{"compound": "CH₃CH(CH₃)NC(CH₃)NC(CH₃)₂O/Cu(111)", "method": "rev-vdW-DF2", "shortest N–Cu bond length between adsorbate and surface [Å]": 1.96, "shortest O–Cu bond length between adsorbate and surface [Å]": 1.98, "r_max(C–C), adsorbate-internal bonds [Å]": 1.53, "maximum C-N bond length within the adsorbate [Å]": 1.49, "intra-adsorbate C–O bond length [Å]": 1.43}